When Ca1 Cu1 O6 Pt2 in #65 (start: r²SCAN+U) is calculated with G0W0@r²SCAN+U with spin-orbit coupling, the bandgap from single-shot GW on top of r²SCAN+U with SOC is 1.90 eV and the conduction-band-edge exchange splitting ΔEex (G₀W₀/r²SCAN+U, with SOC) is 0.00 eV. We ran DFT-r2SCAN on KZr2Ni2Bi3 in P-3m1 and found that its average volume per atom is 25.5 A^3/atom. We ran DFT-r2SCAN on B2 N3 Ni2 Sm3 in #139 and found that its minimum over directions of the r2SCAN phonon-limited resistivity ρ at room temperature is 29.36 μΩ-cm, its maximum-to-minimum directional resistivity ratio from the r²SCAN functional is 1.89, its Ziman resistivity ρe-ph at T = 77 K (r²SCAN) is 2.66 μΩ-cm, its temperature coefficient of resistivity (TCR) due to electron-phonon scattering at room temperature is 0.451 % per K, its r2SCAN Drude scattering time τ at room temperature is 10.4 fs and its r2SCAN plasma frequency is 3.68 eV. When Ni1 Sc1 in #221 is calculated with r²SCAN+rVV10, from the optical spectrum, the ħω_p (Drude) is 6.63 eV. We ran DFT-r2SCAN on Bi2 Cs4 Hf1 Te2 Zn1 in #49 and found that its average volume per atom is 46.6 A^3/atom. We ran r²SCAN+U, with independent particles on Nb2 O3 Ti1 in #123 and found that its imaginary part of the film's refractive index at 365 nm is 2.19 and its n_film(365 nm) is 1.97. When Cs4 Cu6 O5 in #190 is calculated with r²SCAN+U, the average volume per atom is 21.5 A^3/atom. We ran G0W0@r²SCAN on Be1 Mg19 Se20 in #156 (gap: G0W0, wavelength: 589, thickness: 500) and found that its calculated G₀W₀ quasiparticle gap to which the spectrum is aligned is 1.69 eV and its one-shot GW band gap is 1.69 eV. We ran DFT-r2SCAN on the (111) face of Al2 Pd1 Rh1 in #225 and found that its surface formation energy is 1.62 J/m^2. We ran DFT-r2SCAN on V5P3N in P63/mcm and found that its modulus of rigidity (G) is 102 GPa and its Young's modulus (Y) is 262 GPa. When CsTaO3 in R-3 is calculated with DFT-r2SCAN, the Debye average elastic wave velocity (vm) is 2.21 km s⁻¹, the maximum speed of sound in any direction is 5.37 km s⁻¹, the lowest elastic wave velocity along any direction is 1.67 km s⁻¹, the characteristic acoustic impedance of the polycrystalline material is 25.2 MRayl and the minimum lattice thermal conductivity at room temperature (Cahill model) is 0.62 W m⁻¹ K⁻¹. We ran DFT-HSE06 on K1 Se2 Ta1 in #194 and found that its calculated smallest valence-to-conduction band separation at the same k-point is 1.54 eV, its calculated Eg (with SOC) is 1.02 eV, its ρ is 6.99 g/cm³ and its energy above the convex hull of competing phases is 66 meV/atom. We ran DFT-r2SCAN on B3 Be1 Sc2 in #191 and found that its formation enthalpy is -0.63 eV atom⁻¹. We ran DFT-r2SCAN on ordered In0.25Ga0.75As in #31 and found that its magnetic moment per atom is 0.00 μB/atom. We ran DFT-r2SCAN on As5 Cu1 Fe4 Nb2 Ti3 in #119 and found that its modulus of rigidity (G) is 90 GPa and its Young's modulus (Y) is 230 GPa. We ran r²SCAN+rVV10 on As2 Mo1 Te2 in #166 and found that its calculated Eg is 0.39 eV. When the (111) face of Ac1 Ga1 O6 Sr1 Ti1 in #11 is calculated with DFT-r2SCAN, the valence band maximum below the vacuum level is 5.76 eV. We ran DFT-HSE06 on Bi1 Ge1 Li1 S4 in #126 and found that its calculated smallest valence-to-conduction band separation at the same k-point is 2.27 eV. We ran r²SCAN+rVV10 on AgScSe2 in R3m and found that its magnetic moment per atom is 0.00 μB/atom. When the (10-14) face of Ge2 Lu1 O7 Rb3 in #194 is calculated with DFT-r2SCAN (remark: perhaps lowered by a distortion), the surface formation energy is 0.92 J/m^2. We ran DFT-r2SCAN on bismuth nickel oxide in #14 and found that its energy above the convex hull of competing phases is 87 meV/atom. When K2NiF4-type Ba2RuO4 in I4/mmm is calculated with DFT-r2SCAN, the formation enthalpy is -2.26 eV atom⁻¹. When the (100) surface of rock-salt CaTe in Fm-3m is calculated with DFT-r2SCAN, the valence band maximum below the vacuum level is 4.85 eV. We ran HSE06 with spin-orbit coupling on Po2 Te3 Zr1 in #63 and found that its HSE06 band gap including spin–orbit coupling is 0.14 eV and its HSE06 topological band gap is 0.14 eV.